Task: estimate the r2SCAN meta-GGA result for CoAgCu [#10].
Answer: unit-cell parameter a 4.404 angstrom, b-axis length 2.708 angstrom, unit-cell parameter c 6.803 angstrom, mass density 9.525 g/cm3, average nearest-neighbour interatomic distance 2.534 angstrom and Cu–neighbour distance averaged over the 11 closest atoms 2.622 angstrom

Q: What does HSE06 hybrid DFT give for AgNi2GaF8 [Cmmm]?
A: The unit-cell parameter a is 6.686 angstrom, the b-axis length is 6.863 angstrom, the unit-cell parameter c is 6.515 angstrom, the mass density is 4.965 g/cm3, the average nearest-neighbour interatomic distance is 1.975 angstrom and the minimum interatomic distance is 1.878 angstrom.

Q: What does r2SCAN meta-GGA give for Ge-site In (InGe) (site 2 of 3) in La2PdAu3Ge4 [#115] (1 in 16)?
A: The unit-cell parameter a is 4.443 angstrom, the unit-cell parameter c is 10.57 angstrom, the average bond length at the dopant site (4 nearest neighbors) is 2.731 angstrom and the volumetric strain based on volume per atom is 0.785 %.

Q: What does r2SCAN meta-GGA give for Mo substituting for Ta in HfTaAg [P4/nmm] (1 in 8)?
A: The unit-cell parameter a is 3.398 angstrom, the unit-cell parameter c is 9.716 angstrom, the average bond length at the dopant site (14 nearest neighbors) is 3.074 angstrom and the volumetric strain based on volume per atom is -0.651 %.